First-principles data

| compound | space group | case | theory | E_vac − E_CBM [eV] |
|---|---|---|---|---|
| Zn3N2 | Ia-3 | (110) surface, Zn-terminated, with Zn2N beneath, from the bulk band edges | HSE06 | 3.66 |
| Ga7Te10 | R32 | (01-12) surface, terminated by 2 Ga, with Te beneath, from the bulk band edges | r²SCAN+rVV10 | 3.72 |
| MgBe2Se3 | Cc | (010) surface, MgBeSe-terminated, with Se beneath, from the bulk band edges | r2SCAN | 2.85 |
| Cu2GaAlS4 | I-4 | (101) surface, ending in Cu over S, Cu, S and Al, from the bulk band edges | HSE06 | 3.43 |
| Hf3GeO8 | I-42m | (001) surface, terminated by 2 O, with 2 Hf beneath, from the bulk band edges | HSE06 | 2.53 |
| In4GeS4 | Pa-3 | (111) surface, terminated by half a layer of S, with 3 S beneath, from the bulk band edges | r2SCAN | 5.07 |
| half-Heusler YNiSb | - | (110) surface, YNiSb-terminated, with YNiSb beneath, from the bulk band edges | HSE06 | 3.23 |
| C12H16AgClN4O6 | P-421c | (001) surface, terminated by 2 H, with 2 H (out of H2O2), 2 C (out of C2N2), 2 H, C2O (out of C4O), half a layer of H, 2 C (out of C4O), 2 N (out of C2N2), 2 O (out of H2O2) and AgCl beneath, from the bulk band edges | r²SCAN+rVV10 | -0.76 |
| Mg2GaVN4 | Pmn21 | (100) surface, ending in half a plane of Mg2N2 over GaVN2, Mg2N2 and GaVN2, from the bulk band edges | r2SCAN | 2.13 |
| AgInW2O8 | P2/c | (100) surface, terminated by half a layer of Ag, with O beneath, from the bulk band edges | HSE06 | 2.01 |
| CsSnSe3 | P-1 | (100) surface, ending in Se over CsSnSe, from the bulk band edges | HSE06 | 3.84 |
| LuWO4 | P2/c | (001) surface, terminated by half a layer of O, with half a layer of O and O beneath, from the bulk band edges | HSE06 | 3.59 |
| ZrF4 | P21/c | (110) surface, terminated by half a layer of F, with F, half a layer of F and F beneath, from the bulk band edges | HSE06 | 4.59 |
| alpha-CsHF2 | - | (100) surface, F-terminated, with CsH beneath, from the bulk band edges | HSE06 | 0.33 |
| AlNb4Te4Se4 | F-43m | (311) surface, ending in TeSe (out of TeSe2) over Al, from the bulk band edges | HSE06 | 4.58 |
| ZnSeO3 | Pbca | (100) surface, O-terminated, with Se beneath, from the bulk band edges | HSE06 | 2.47 |